First-principles data

| formula | symmetry | case | theory | result |
|---|---|---|---|---|
| Rh5CoAl4 | P4/mmm | (110) surface, 8.3 Å film | vdW-DF | N(E) within ~0.2 eV of E_F 0.684 states/eV per atom; spin polarization ratio near the Fermi energy -30.34 %; largest on-site spin moment 2.018 Bohr magnetons |
| CoPPd (100) surface | P4/nmm, No. 129 | 5.3 Å thick | HSE06 | N(E) within ~0.2 eV of E_F 0.294 states/eV per atom |